MgCa2TeS2 (Immm) was studied in optB88-vdW, where its V/N equals 24 Å³ per atom.